A surface Ge atom (bonded to H and 3 Ge; 0.4 Å below the adsorbate-free surface's top heavy atom) beside reacted GeH4 (split into GeH3 (on Ge) and H (on Ge)) on bare Ge(100) p(2×2) surface with tilted dimers (adsorbate coverage of 0.78 per nm²) was studied in PBEsol ΔSCF on r²SCAN+rVV10 geometries (remark: its lab check passed, but had no case like this; a 3p hole stands in for the 3d one; other products may be lower), where its Ge 3d5/2 core-level binding energy (CLBE, from the surface's pre-adsorption vacuum level, aligned to one measured peak) equals 33.49 eV and its Ge 3d5/2 core-level shift with respect to the substrate line equals -0.34 eV.